First-principles data

| crystal | case | method | remark | result |
|---|---|---|---|---|
| CH3CH(CH3)OH* dissociation to CH3C(CH3)OH* + H* on F/Ru(0001) with 11.8 F atoms/nm² | 1.02 nm² surface supercell | harmonic transition-state theory on optB88-vdW//rev-vdW-DF2 | the same calculation in rev-vdW-DF2 missed its lab check on clean surfaces' barriers; the barrier may be too high, as the path starts above the reactants' lowest state; the barrier may be too low, as DFT didn't follow the whole path; may be too fast, as any rise to the separated fragments isn't counted | log10 k_fwd (s⁻¹) at 200 °C -0.5; log10 k_fwd (s⁻¹) at 300 °C 1.9; log10 k_fwd (s⁻¹) at 400 °C 3.6 |
| reaction Hf(MeCp)(CH3)* → Hf(CH3)* + (MeCp)* on Hf/N-terminated HfN(100) | - | harmonic transition-state theory on r2SCAN+rVV10//rev-vdW-DF2 | the same calculation in rev-vdW-DF2 missed its lab check on barriers; DFT didn't follow the whole path | log10 k_fwd (s⁻¹) at 200 °C -5.4; log10 k_fwd (s⁻¹) at 300 °C -2.3; log10 k_fwd (s⁻¹) at 400 °C -0.1; log10 of the site-normalized backward rate constant in s⁻¹ at unit coverages, 300 °C 7.9 |
| the reaction IrF6* → IrF5* + F* on Ir(211) precovered with 7.3 NH per nm² | 1.09 nm² cell | harmonic transition-state theory on RPBE//rev-vdW-DF2 | includes a transfer of charge that depends on the cell, and is probably overstated; the layer rearranges into a higher form than its reference, and a lower one may exist; may be too fast, as any rise to the separated fragments isn't counted | log10 k_fwd (s⁻¹) at 200 °C -4.4; log10 k_fwd (s⁻¹) at 300 °C -1.6; log10 k_fwd (s⁻¹) at 400 °C 0.4 |
| reaction Ni(CH2CHCH2)(Cp)* → Ni(CH2CHCH)(Cp)* + H* on Si-terminated NiSi2(111) precovered with 15.6 Ni per nm² | 1.15 nm² surface supercell | harmonic transition-state theory on optB88-vdW//rev-vdW-DF2 | the same calculation in rev-vdW-DF2 missed its lab check on clean surfaces' barriers; may be too fast, as any rise to the separated fragments isn't counted | log10 k_fwd (s⁻¹) at 200 °C 1.8; log10 k_fwd (s⁻¹) at 300 °C 3.8; log10 k_fwd (s⁻¹) at 400 °C 5.1; log10 of the reactive uptake coefficient per gas-surface collision at T = 300 °C 0.0 |
| reaction AlH2(N(CH3)3)* → AlH(N(CH3)3)* + H* on Al/Cu-terminated η2-CuAl(001) (axes b < c < a) | - | harmonic transition-state theory on rev-vdW-DF2 | this method missed its lab check on barriers | log10 k_fwd (s⁻¹) at 200 °C 6.9; log10 k_fwd (s⁻¹) at 300 °C 8.1; log10 k_fwd (s⁻¹) at 400 °C 8.9; log10 of the site-normalized backward rate constant in s⁻¹ at unit coverages, 300 °C 9.0 |
| splitting of adsorbed CH4 into adsorbed CH3 and one hydrogen adatom on Si-terminated NbSi2(10-12) with silicon predeposited at an areal density of 15.6 atoms/nm² | 1.53 nm² surface supercell | harmonic transition-state theory on r2SCAN+rVV10//rev-vdW-DF2 | the same calculation in rev-vdW-DF2 missed its lab check on clean surfaces' barriers; an adsorbed state may be short-lived; the layer has a lower arrangement that the search missed; the layer is metastable; may be too fast, as any rise to the separated fragments isn't counted | log10 k_fwd (s⁻¹) at 200 °C -8.8; log10 k_fwd (s⁻¹) at 300 °C -5.5; log10 k_fwd (s⁻¹) at 400 °C -3.2 |
| elementary step CCHCHCC* → CCHCHC* + C* on RuAl(110) with mixed Al/Ru termination | - | harmonic transition-state theory on r2SCAN+rVV10//rev-vdW-DF2 | the same calculation in rev-vdW-DF2 missed its lab check on barriers; the slab's lower magnetic state isn't used | log10 k_fwd (s⁻¹) at 200 °C 1.7; log10 k_fwd (s⁻¹) at 300 °C 3.7; log10 k_fwd (s⁻¹) at 400 °C 5.1; log10 of the site-normalized backward rate constant in s⁻¹ at unit coverages, 300 °C 0.6 |
| the reaction Rh(CH2CHCH2)(CO)2* + O* → Rh(CH2CHCH)(CO)2* + OH* on Rh(211) precovered with 7.5 O per nm² | 1.07 nm² cell | harmonic transition-state theory on optB88-vdW//rev-vdW-DF2 | the same calculation in rev-vdW-DF2 missed its lab check on clean surfaces' barriers; the layer rearranges into a higher form than its reference, and a lower one may exist; may be too fast, as any rise to the separated fragments isn't counted | log10 of the forward rate constant in site⁻¹ s⁻¹ at 200 °C and unit coverages 2.0; log10 of the forward rate constant in site⁻¹ s⁻¹ at 300 °C and unit coverages 3.9; log10 of the forward rate constant in site⁻¹ s⁻¹ at 400 °C and unit coverages 5.2 |
| CF* → C* + F* on Pt(111) | - | harmonic transition-state theory on optB88-vdW//rev-vdW-DF2 | the same calculation in rev-vdW-DF2 missed its lab check on barriers | log10 k_fwd (s⁻¹) at 200 °C -5.8; log10 k_fwd (s⁻¹) at 300 °C -2.4; log10 k_fwd (s⁻¹) at 400 °C -0.1; log10 of the site-normalized backward rate constant in s⁻¹ at unit coverages, 300 °C 6.5 |
| decomposition of surface-bound BHI2 to surface-bound BHI and iodine adatom on Mo(110) | - | harmonic transition-state theory on r2SCAN+rVV10//rev-vdW-DF2 | the same calculation in rev-vdW-DF2 missed its lab check on barriers; no saddle, as the path falls straight to the products; further bonds break past the saddle | log10 k_fwd (s⁻¹) at 200 °C 13.0; log10 k_fwd (s⁻¹) at 300 °C 13.1; log10 k_fwd (s⁻¹) at 400 °C 13.1; log10 of the site-normalized backward rate constant in s⁻¹ at unit coverages, 300 °C -18.1; log10 of the reactive uptake coefficient per gas-surface collision at T = 300 °C 0.0 |
| loss of one F atom from adsorbed SiHF2 to the Si/Ti-terminated Ti5Si3(0001) surface, leaving SiHF* and F* | - | harmonic transition-state theory on r2SCAN+rVV10//rev-vdW-DF2 | the same calculation in rev-vdW-DF2 missed its lab check on barriers; run without spin, with rev-vdW-DF2's change with spin added; the program warned about an electronic state; the barrier may be too low, as DFT didn't follow the whole path | log10 k_fwd (s⁻¹) at 200 °C 7.6; log10 k_fwd (s⁻¹) at 300 °C 8.6; log10 k_fwd (s⁻¹) at 400 °C 9.2; log10 of the site-normalized backward rate constant in s⁻¹ at unit coverages, 300 °C 1.6 |
| Si2Cl6* → 2 SiCl3* reaction on silicon-terminated tetragonal MoSi2(112) precovered with 12.1 fluorine atoms per nm² | 1.24 nm² surface supercell | harmonic transition-state theory on optB88-vdW//rev-vdW-DF2 | the same calculation in rev-vdW-DF2 missed its lab check on clean surfaces' barriers; the surface itself rearranges; may include a further rebuilding of the surface; only an estimate, as no saddle converged; may be too fast, as any rise to the separated fragments isn't counted | log10 k_fwd (s⁻¹) at 200 °C -16.6; log10 k_fwd (s⁻¹) at 300 °C -11.3; log10 k_fwd (s⁻¹) at 400 °C -7.5; log10 of the unblocked reaction probability per gas-surface encounter at 300 °C (no blocking by the layer) -21.6 |
| the reaction Al(Me-amd)I2* → AlI2* + Me-amd* on Al-terminated Ni2Al3(10-11) | Me-amd: N,N'-dimethylacetamidinate | harmonic transition-state theory on r2SCAN+rVV10//rev-vdW-DF2 | the same calculation in rev-vdW-DF2 missed its lab check on barriers; an adsorbate has partly split; only an estimate, as no saddle converged | log10 k_fwd (s⁻¹) at 200 °C -1.9; log10 k_fwd (s⁻¹) at 300 °C 0.9; log10 k_fwd (s⁻¹) at 400 °C 2.9 |
| MoBr4(a) → MoBr3(a) + Br(a) on Si-terminated Mo3Si(110) predosed to a coverage of 7.4 Cl atoms/nm² | 1.35 nm² surface supercell | harmonic transition-state theory on r2SCAN+rVV10//rev-vdW-DF2 | the same calculation in rev-vdW-DF2 missed its lab check on clean surfaces' barriers; the layer rearranges into a higher form than its reference, and a lower one may exist; may be too fast, as any rise to the separated fragments isn't counted | log10 k_fwd (s⁻¹) at 200 °C 9.8; log10 k_fwd (s⁻¹) at 300 °C 10.3; log10 k_fwd (s⁻¹) at 400 °C 10.6 |
| SiH2Cl2* ⟶ SiH2Cl* + Cl* on a 4.0 nm⁻² Cp-precovered, Si-terminated CoSi2(111) surface | 1.49 nm² surface supercell | harmonic transition-state theory on optB88-vdW//rev-vdW-DF2 | the same calculation in rev-vdW-DF2 missed its lab check on clean surfaces' barriers; the layer has a lower arrangement that the search missed; the barrier may be too low, as DFT didn't follow the whole path | log10 k_fwd (s⁻¹) at 200 °C -4.9; log10 k_fwd (s⁻¹) at 300 °C -1.8; log10 k_fwd (s⁻¹) at 400 °C 0.4; log10 of the unblocked reaction probability per gas-surface encounter at 300 °C (no blocking by the layer) -12.8 |
| elementary step NiCl2* → NiCl* + Cl* on δ-phase Ni2Si(100) in the b < a < c axis setting (Ni termination) with Si pre-adsorbed at 13.4 per nm² | 1.05 nm² surface supercell | harmonic transition-state theory on optB88-vdW//rev-vdW-DF2 | the same calculation in rev-vdW-DF2 missed its lab check on clean surfaces' barriers; the surface itself rearranges; it may split as it lands; the saddle is mainly another motion than the bond's breaking | log10 k_fwd (s⁻¹) at 200 °C 10.8; log10 k_fwd (s⁻¹) at 300 °C 11.1; log10 k_fwd (s⁻¹) at 400 °C 11.3 |